Formula & Space group & Case & Functional & Number of unpaired electrons in the 0 charge state & Number of unpaired electrons in the -1 charge state \\
\hline
Al$_2$TeSe$_2$ & #109 & nitrogen-on-tellurium substitution (NTe) & r²SCAN+rVV10 with HSE06 band edges & 1 & 0.00 \\